Simulation summary

| formula | space group | system | method | remark | result |
|---|---|---|---|---|---|
| Cu2SnO5 | P1 | - | r2SCAN+rVV10 | - | E_f -1.06 eV/atom |
| BaC | C2/m | NM calculation | r²SCAN | - | ρ 3.57 g/cc; cohesive energy of the solid 4.91 eV/atom; electronic density of states at the Fermi level N(E_F) 0.655 per eV per atom |
| Ti10Cr2Mn5C2 | I4/mmm | - | r²SCAN | - | ρ 5.68 g/cc; decomposition energy ΔE_d (compound minus competing phases) 38 meV per atom; cohesive energy of the solid 4.75 eV/atom; electronic density of states at the Fermi level N(E_F) 0.79 per eV per atom |
| W2Re10C7 | R-3m | - | r²SCAN | - | net magnetic moment μ 0.00 μB/atom |
| La2ReO5 | I4/m | no spin | r²SCAN | - | E_f -3.07 eV/atom |
| BaNb5O8 | P4/m | - | r²SCAN | - | ρ 6.71 g/cc; decomposition energy ΔE_d (compound minus competing phases) -3 meV per atom; cohesive energy of the solid 6.79 eV/atom; electronic density of states at the Fermi level N(E_F) 0.13 per eV per atom |
| Cr9Si7 | P312 | - | r²SCAN | - | net magnetic moment μ 0.00 μB/atom |
| TlCd5O(OH)6F5 | Pm | - | G0W0@HSE06 | - | lowest direct HSE06+G0W0 bandgap 3.81 eV; smallest vertical gap relative to the band gap E_g, both from HSE06-based G₀W₀ 0.00 eV |
| In2SbTe5 | Cm | - | r2SCAN+rVV10 | without spin-orbit coupling | calculated E_gap 0.00 eV |
| Ga3AlN4 | P6_3mc | - | G0W0@r2SCAN, before the exciton | - | calculated G0W0 band gap without excitonic effects 4.17 eV |
| TaRe2C | I4/mmm | - | r²SCAN | - | bulk modulus B_0 350 GPa |
| LuCr2Zn4 | I4/mmm | (112) surface | r²SCAN | - | WF 4.10 eV |